[PBEsol+DMFT] TaNb2O6 (P42/mnm): largest lasting moment of a d shell in the paramagnet = 0.197 μB, largest instantaneous moment of a d shell = 1.443 μB, mass enhancement of the quasiparticles = 1.233